Calculated properties

Calculations on Cu<sub>2</sub>C in Fm-3m with DFT-r2SCAN yield a ΔE<sub>f</sub> of 0.86 eV per atom.